First-principles data

When Sn substituting for As in SrRh2As2 (space group I4/mmm) (1 in 10) is calculated with WC (remark: doubtful: it includes the strain energy of another functional's geometry), the substitution energy is 0.54 eV.